Simulation summary

- gold indium telluride (AuInTe2) in I-42m, no. 121: r2SCAN with spin–orbit coupling equilibrium electron-hole pair density of the undoped crystal at 900 K 2.9e+16 per cm³